DFT results

We ran r²SCAN on an In atom (with a share of the trapped electrons; neighbours O at 2.12, 2.16 and 2.28 Å; nearest metal Zn at 2.60 Å; 1.79 Å from the defect) at an O vacancy (charge 0; the missing O was bonded to 1 In and 2 Zn; nearest metals Zn at 1.6 Å, In at 1.8 Å, Zn at 2.1 Å, Zn at 3.8 Å and In at 4.0 Å) in low-density a-InGaZnO4 (ρ = 5.24 g/cm³) (remark: such values missed their lab check, which had only other elements; a learned potential made the glass) and found that its quadrupole coupling C_Q of ¹¹⁵In is -305 MHz and its field-gradient asymmetry η is 0.45.